Calculated properties

1. m-zirconium(IV) oxide, In on the Zr site, charge +1, spin 1, about C1 symmetry, nucleus: Zr with 7 O at 2.08 to 2.21 Å, 3.75 Å from the atom with the most spin: HSE06 hybrid DFT (remark: a lower, rearranged state exists; the isotropic part is numerically unsure by about 3 MHz; the isotropic part lacks core polarization) isotropic ⁹¹Zr hyperfine coupling a 6.55 MHz
2. ordered Hf₀.₅Zr₀.₅O₂ (space group Pc), complex formed by Y on the Zr site and Y on the Zr site, polar orthorhombic phase, Hf and Zr in alternate (001) planes, charge -1, spin 1/2, about C1 symmetry, nucleus: Zr with 7 O at 1.98 to 2.27 Å, 3.09 Å from the atom with the most spin: PBEsol on HSE06 geometries (remark: this charge is never the stable one; the isotropic part is numerically unsure by about 3 MHz; the isotropic part lacks core polarization) isotropic ⁹¹Zr hyperfine coupling a 2.75 MHz